First-principles data

According to DFT-PBE, NbRuN2 (P2/m, No. 10) (remark: doubtful: it includes the strain energy of another functional's geometry) has a formation enthalpy of -0.17 eV/atom.